Computed values

calcium selenite in No. 62
functional: MACE-MPA-0 (machine-learned potential)
enthalpy of formation: -2.0 eV/atom

4H-Cu in P63/mmc
functional: AM05
DOS within ~0.4 eV of EF: 0.309 states/eV per atom

PtPdGeSi(010) slab in No. 11, 7.2 Å film
functional: GGA-PBEsol
surface energy σ: 1.5 J/m2

H2YGaO4 in No. 6
functional: DFT-LDA
theoretical bandgap energy: 3.3 eV